DFT results

With r2SCAN, we obtain for Sc7Au2Te2 (No. 44) a mean Bader charge (Sc) of 1.36 e, a mean Bader charge (Au) of -3.02 e and a mean Bader charge (Te) of -1.75 e.
With r2SCAN, we obtain for Sc3Pd4Cd (R-3m) a mean Bader charge (Sc) of 1.62 e, a mean Bader charge (Pd) of -1.24 e and a mean Bader charge (Cd) of 0.10 e.
Calculations on Ti2IrGa (No. 65) with r2SCAN yield a mean Bader charge (Ti) of 1.27 e, a mean Bader charge (Ir) of -1.84 e and a mean Bader charge (Ga) of -0.70 e.
With r2SCAN, we obtain for CoAsP (No. 4) a mean Bader charge (Co) of 0.17 e, a mean Bader charge (As) of 0.00 e and a mean Bader charge (P) of -0.17 e.